DFT results

1. clean TiN (100) facet, bis(ethylcyclopentadienyl)ruthenium adsorbed on a full inhibitor layer of ethanethiol (bound by EtSH → C2H5S* + ½ H2; 5.0 per nm²), less one molecule per cell,, supercell area of 1.78 nm²: optB88-vdW//r²SCAN+rVV10 (remark: not checked against measurements) adsorption energy of the intact molecule, negative when bound -1.17 eV
2. Ru(0001) with 1 ML of H in fcc hollow sites, RuO4 adsorbed, supercell area of 1.01 nm²: RPBE//r²SCAN+rVV10 (remark: not checked against measurements; a lower, reacted state exists; includes a rearrangement of the surface) adsorption energy of the intact molecule, negative when bound 0.53 eV
3. clean (110) surface of tungsten, MoCl5 adsorbed on a full inhibitor layer of (dimethylamino)dimethyl(3,3,3-trifluoropropyl)silane (bound by SiMe2(C2H4CF3)(NMe2) → SiC6H13NF3* + CH3*; 1.3 per nm²), supercell area of 1.48 nm²: optB88-vdW//r²SCAN+rVV10 (remark: not checked against measurements; the inhibitors move aside, over an unknown barrier) adsorption energy of the intact molecule, negative when bound -5.25 eV
4. amorphous HfO2 film surface with an areal OH density of 6.7/nm², HfCl4 adsorbed on a full inhibitor layer of dichlorodimethylsilane (bound by SiMe2Cl2 + H* → SiC2H6Cl* + HCl; 3.3 per nm²), supercell area of 1.19 nm²: r²SCAN+rVV10 (remark: not checked against measurements; one patch of a glass that a learned potential made) adsorption energy of the intact molecule, negative when bound -0.69 eV